First-principles data

[r2SCAN+rVV10] clean (110) surface of GaAs, surface Ga atom (bonded to 3 As, and to C of the adsorbate; 0.1 Å below the adsorbate-free surface's top heavy atom) beside reacted GaEt3 (split into C4H10Ga (on As) and C2H5 (on Ga)), θ = 0.74 nm⁻² (remark: other products may be lower): shortest bond length Ga-As = 2.49 Å, longest bond length Ga-As = 2.58 Å, bond length Ga-C (to the adsorbate) = 1.98 Å